[r2SCAN + one-dimensional multiphonon theory with HSE06 coupling] monoclinic HfO2 [P2_1/c], substitutional bromine impurity at the oxygen site (Br_{O}), 3-coordinate O site, mean O–Hf bond length 2.08 Å, spin-only moments 0 μB (charge +3) and 1 μB (charge +2) (remark: it has rearranged away from the named sites; one charge is never the lowest (negative U); the host also self-traps holes; the repulsion is overstated; such values missed their lab check badly, and real capture can be far faster): direct multiphonon capture cross-section at 300 K (hole capture at charge +2) = 1e-24 cm²